Compound & Space group & Method & Minimum first-shell coordination distance d$_{min}$ of Ti [Å] & Largest Ti–ligand distance in the first coordination shell [Å] \\
\hline
Zr$_2$SnTiTe$_8$ & C2/m & r2SCAN+D3(BJ) & 2.789 & 2.837 \\
tantalum titanium platinum selenide (TaTiPtSe6) & Cm & r2SCAN+rVV10 & 2.527 & 2.629 \\
TiMnTe$_4$ & C2/m & r2SCAN+rVV10 & 2.749 & 2.764 \\
TiPd2Ag4 & C2/m & r2SCAN meta-GGA & 2.651 & 2.974 \\
TiNb4N5 & C2/m & r2SCAN meta-GGA & 2.094 & 2.116 \\
TiSn$_3$SSe$_7$ & Pm & r2SCAN+D3(BJ) & 2.406 & 2.687 \\
Ti$_3$MoSi$_4$ & Pm & r2SCAN meta-GGA & 2.537 & 2.749 \\
BaCdTiSe$_4$ & P2$_1$/m & r2SCAN meta-GGA & 2.387 & 2.391 \\
Zr$_2$TiPtS$_8$ & P2/m & HSE06+D3 & 2.450 & 2.456 \\
TiSnS$_2$Se$_2$ & C2/m & r2SCAN+rVV10 & 2.461 & 2.571 \\
Ti$_2$Si$_2$O$_7$ & C2/m & DFT (PBEsol) & 2.016 & 2.098 \\